DFT results

Formula  Symmetry  Functional  Volume [Å3/atom]
Sc₄Sb₂GeP  #164  BEEF-vdW  22.7